Meep, on r²SCAN with the gap of HSE06 run on CaMgZn4N4 (No. 164) finished: wire grid polarizer contrast ratio at 193 nm = 38.0 dB, transmission of the wire grid at 193 nm = 26 %